First-principles data

With HSE06 on r2SCAN geometries, we obtain for a Zn atom (bonded to 4 O at 1.88 to 2.06 Å) in amorphous InGaZnO4 quenched at 3 K/ps (melt-quench model no. 7, without defects) (remark: such values missed their lab check; a learned potential made the glass) a quadrupole coupling C_Q of ⁶⁷Zn of 25.2 MHz.
Calculations on a Zn atom (bonded to 4 O; to 5 O without the defect; 2.21 Å from the defect) at an O vacancy holding two H (charge 0; as two H on metals; the missing O was bonded to 1 In, 1 Ga and 2 Zn; nearest metals In at 1.9 Å, Ga at 2.0 Å, Zn at 2.1 Å, Zn at 2.2 Å and Zn at 3.6 Å) in amorphous In-Ga-Zn oxide (In:Ga:Zn = 2:1:1) with r2SCAN (remark: such values missed their lab check; a learned potential made the glass) yield a quadrupole coupling C_Q of ⁶⁷Zn of -21.8 MHz and a field-gradient asymmetry η of 0.89.
Calculations on a Zn atom (bonded to 4 O; 3.95 Å from the defect) at an O vacancy holding one H (charge -1; as H on metal; the missing O was bonded to 1 Ga and 3 Zn; nearest metals Zn at 1.5 Å, Zn at 1.6 Å, Zn at 1.8 Å, Zn at 2.0 Å and Zn at 3.3 Å) in amorphous Ga-Zn mixed oxide with a molar Ga-to-Zn ratio of 1:2 with LAK on r2SCAN geometries (remark: such values missed their lab check; a learned potential made the glass; metals trap two of the electrons, and in HSE06 such forms are almost never as stable as charge +1) yield a quadrupole coupling C_Q of ⁶⁷Zn of 23.4 MHz.
Calculations on a Zn atom (bonded to 5 O; 2.63 Å from the defect) at interstitial H (charge -1; as a hydroxyl; nearest metals Zn at 2.5 Å, In at 2.6 Å, Ga at 2.6 Å, Zn at 2.6 Å and Zn at 2.7 Å) in amorphous phase of In-Ga-Zn-O with 2:1:2 cation stoichiometry with HSE06 on r2SCAN geometries (remark: such values missed their lab check; a learned potential made the glass; it may ionize in a larger cell; metals trap two of the electrons, and in HSE06 such forms are almost never as stable as charge +1; the sign means little, as η is near 1) yield a quadrupole coupling C_Q of ⁶⁷Zn of -18.3 MHz.
With LAK on r2SCAN geometries, we obtain for a Zn atom (with a share of the trapped electrons; neighbours O at 1.94, 2.02 and 2.17 Å; nearest metal In at 2.63 Å; 2.33 Å from the defect) at interstitial H (charge -1; as a hydroxyl; nearest metals Zn at 2.3 Å, Zn at 2.4 Å, In at 2.5 Å, Zn at 2.8 Å and Zn at 3.1 Å) in amorphous phase of In-Ga-Zn-O with 1:1:2 cation stoichiometry (remark: such values missed their lab check; a learned potential made the glass; metals trap two of the electrons, and in HSE06 such forms are almost never as stable as charge +1) a quadrupole coupling C_Q of ⁶⁷Zn of 23.2 MHz and a field-gradient asymmetry η of 0.37.
Calculations on a Zn atom (bonded to 5 O; 3.87 Å from the defect) at an O vacancy (charge +2; the missing O was bonded to 1 Ga and 2 Zn; nearest metals Zn at 2.3 Å, Zn at 2.6 Å, Zn at 2.7 Å, Zn at 2.7 Å and Ga at 3.1 Å) in amorphous Ga-Zn mixed oxide with a molar Ga-to-Zn ratio of 1:5 with r2SCAN (remark: such values missed their lab check; a learned potential made the glass; includes a lasting rearrangement of the glass) yield a quadrupole coupling C_Q of ⁶⁷Zn of 15.7 MHz and a field-gradient asymmetry η of 0.67.
With r2SCAN, we obtain for a Zn atom (bonded to 5 O; 2.60 Å from the defect) at interstitial H (charge -1; as a hydroxyl; nearest metals Zn at 2.3 Å, Zn at 2.6 Å, Zn at 2.6 Å, Zn at 2.6 Å and Zn at 2.7 Å) in amorphous In-Zn mixed oxide with a molar In-to-Zn ratio of 1:2 (remark: such values missed their lab check; a learned potential made the glass; it may ionize in a larger cell; metals trap two of the electrons, and in HSE06 such forms are almost never as stable as charge +1) a quadrupole coupling C_Q of ⁶⁷Zn of -20.1 MHz and a field-gradient asymmetry η of 0.54.
With HSE06 on r2SCAN geometries, we obtain for a Zn atom (bonded to 5 O; 2.28 Å from the defect) at interstitial H (charge +1; as a hydroxyl; nearest metals Zn at 2.2 Å, Zn at 2.3 Å, In at 2.7 Å, In at 2.8 Å and Zn at 2.9 Å) in amorphous In-Zn mixed oxide with a molar In-to-Zn ratio of 1:3 (remark: such values missed their lab check; a learned potential made the glass) a quadrupole coupling C_Q of ⁶⁷Zn of 17.6 MHz.
Calculations on a Zn atom (bonded to 4 O and 1 H; to 4 O without the defect; 2.08 Å from the defect) at interstitial H (charge -1; as H on metal; nearest metals Ga at 1.6 Å, Zn at 2.1 Å, In at 2.7 Å, Zn at 3.2 Å and Ga at 3.3 Å) in amorphous phase of In-Ga-Zn-O with 1:3:6 cation stoichiometry with LAK on r2SCAN geometries (remark: such values missed their lab check; a learned potential made the glass; usually not the lowest form at this charge; includes a lasting rearrangement of the glass) yield a quadrupole coupling C_Q of ⁶⁷Zn of -23.6 MHz.
Calculations on a Zn atom (bonded to 5 O at 1.92 to 2.19 Å) in amorphous phase of In-Ga-Zn-O with 2:1:3 cation stoichiometry (melt-quench model no. 1, without defects) with HSE06 on r2SCAN geometries (remark: such values missed their lab check; a learned potential made the glass) yield a quadrupole coupling C_Q of ⁶⁷Zn of -28.7 MHz.
Calculations on a Zn atom (bonded to 4 O; 2.57 Å from the defect) at interstitial H (charge +1; as a hydroxyl; nearest metals Zn at 2.5 Å, Zn at 2.5 Å, Zn at 2.5 Å, Zn at 2.6 Å and Zn at 2.7 Å) in amorphous In-Zn mixed oxide with a molar In-to-Zn ratio of 1:5 with r2SCAN (remark: such values missed their lab check; a learned potential made the glass) yield a quadrupole coupling C_Q of ⁶⁷Zn of 17.4 MHz and a field-gradient asymmetry η of 0.64.
With LAK on r2SCAN geometries, we obtain for a Zn atom (bonded to 4 O; to 5 O without the defect; 3.77 Å from the defect) at an O vacancy (charge 0; the missing O was bonded to 1 In, 1 Ga and 1 Zn; nearest metals Zn at 1.5 Å, Ga at 1.7 Å, In at 2.7 Å, Zn at 3.2 Å and Zn at 3.4 Å) in amorphous phase of In-Ga-Zn-O with 5:1:6 cation stoichiometry (remark: such values missed their lab check; a learned potential made the glass; it may ionize in a larger cell) a quadrupole coupling C_Q of ⁶⁷Zn of 15.9 MHz.
Calculations on a Zn atom (bonded to 4 O at 1.86 to 2.11 Å) in amorphous phase of In-Ga-Zn-O with 1:1:4 cation stoichiometry (melt-quench model no. 4, without defects) with LAK on r2SCAN geometries (remark: such values missed their lab check; a learned potential made the glass) yield a quadrupole coupling C_Q of ⁶⁷Zn of -23.9 MHz.
Calculations on a Zn atom (bonded to 4 O; 3.99 Å from the defect) at interstitial H (charge -1; as H on metal; nearest metals Zn at 1.6 Å, In at 2.1 Å, Ga at 2.4 Å, Ga at 3.1 Å and Ga at 3.2 Å) in amorphous phase of In-Ga-Zn-O with 1:3:2 cation stoichiometry with HSE06 on r2SCAN geometries (remark: such values missed their lab check; a learned potential made the glass; usually not the lowest form at this charge; includes a lasting rearrangement of the glass) yield a quadrupole coupling C_Q of ⁶⁷Zn of -12.3 MHz.
Calculations on a Zn atom (bonded to 4 O at 1.92 to 2.08 Å) in amorphous phase of In-Ga-Zn-O with 4:2:3 cation stoichiometry (melt-quench model no. 1, without defects) with r2SCAN (remark: such values missed their lab check; a learned potential made the glass; the sign means little, as η is near 1) yield a quadrupole coupling C_Q of ⁶⁷Zn of 20.5 MHz and a field-gradient asymmetry η of 0.91.
With r2SCAN, we obtain for a Zn atom (bonded to 5 O; to 4 O without the defect; 2.26 Å from the defect) at interstitial H (charge -1; as a hydroxyl; nearest metals Zn at 2.3 Å, Ga at 2.4 Å, Zn at 2.9 Å, In at 2.9 Å and Ga at 3.0 Å) in amorphous phase of In-Ga-Zn-O with 1:2:1 cation stoichiometry (remark: such values missed their lab check; a learned potential made the glass; metals trap two of the electrons, and in HSE06 such forms are almost never as stable as charge +1; includes a lasting rearrangement of the glass) a quadrupole coupling C_Q of ⁶⁷Zn of 32.6 MHz and a field-gradient asymmetry η of 0.50.
Calculations on a Zn atom (bonded to 5 O; 2.90 Å from the defect) at an O vacancy holding one H (charge +1; as H on metal; the missing O was bonded to 3 In and 1 Zn; nearest metals In at 2.0 Å, In at 2.4 Å, In at 2.5 Å, Zn at 2.9 Å and In at 3.4 Å) in amorphous phase of In-Ga-Zn-O with 5:1:3 cation stoichiometry with r2SCAN (remark: such values missed their lab check; a learned potential made the glass; the structure isn't a minimum in HSE06; the sign means little, as η is near 1) yield a quadrupole coupling C_Q of ⁶⁷Zn of -29.1 MHz and a field-gradient asymmetry η of 0.91.
Calculations on a Zn atom (bonded to 4 O; 2.78 Å from the defect) at interstitial H (charge +1; as a hydroxyl; nearest metals Ga at 2.4 Å, Zn at 2.7 Å, Zn at 2.8 Å, Zn at 2.9 Å and Ga at 3.0 Å) in amorphous phase of In-Ga-Zn-O with 3:1:1 cation stoichiometry with HSE06 on r2SCAN geometries (remark: such values missed their lab check; a learned potential made the glass) yield a quadrupole coupling C_Q of ⁶⁷Zn of -23.1 MHz.
Calculations on a Zn atom (bonded to 3 O; to 4 O without the defect; 2.25 Å from the defect) at an O vacancy (charge 0; the missing O was bonded to 2 Ga and 1 Zn; nearest metals Ga at 1.5 Å, Ga at 1.7 Å, Zn at 2.2 Å, Ga at 3.2 Å and Ga at 3.3 Å) in amorphous Ga-Zn mixed oxide with a molar Ga-to-Zn ratio of 2:1 with LAK on r2SCAN geometries (remark: such values missed their lab check; a learned potential made the glass) yield a quadrupole coupling C_Q of ⁶⁷Zn of 46.1 MHz.